Task: estimate the HSE06 on r2SCAN geometries result for the extrinsic stacking fault (ESF) on (0001) in SiC (#186) (remark: not checked against measurements).
Answer: planar fault energy -39.0 mJ/m²